Simulation summary

Sr3Sn2O7(100) (Cmcm) deposited on AgCl(100) (Fm-3m) was studied in r2SCAN+rVV10, where its work of separation equals 1.04 J/m², its shortest distance across equals 2.39 Å and its interface dipole equals -2.48 eV. Within r2SCAN+rVV10 with HSE06 band edges, P6422 TaSi2(10-11) on I4/mmm Ca4As2O(101) (remark: this method failed a lab check: a barrier's change between two metals on one substrate) is found to have an electron barrier of 0.89 eV and a hole barrier of 0.97 eV. LaBO3(101) (Pnma) on a HfO2(001) (P42/nmc) substrate was studied in r2SCAN+rVV10 with HSE06 band edges, where its valence offset (film less substrate) equals 0.76 eV and its conduction offset (film less substrate) equals 1.19 eV. the interface between Re(0001) and Hf-ended SrHfO3(010) was studied in r2SCAN+rVV10 (remark: this method failed a lab check: a work of adhesion's change between two substrates), where its work of separation equals 1.57 J/m², its work of adhesion (at most twice the metal's surface energy) equals 1.57 J/m² and its contact angle equals 121 degrees.